Simulation summary

* CrTi$_{3}$Se$_{6}$S$_{2}$ [C2/m, No. 12], orbitals: Cr S Se Ti: r2SCAN+rVV10 share of Cr s in the states at a free layer's Fermi level 0.00 %, share of Cr d in the states at a free layer's Fermi level 14 %, share of S s in the states at a free layer's Fermi level 0.00 %, share of S p in the states at a free layer's Fermi level 13 %, share of Se s in the states at a free layer's Fermi level 1 %, share of Se p in the states at a free layer's Fermi level 50 %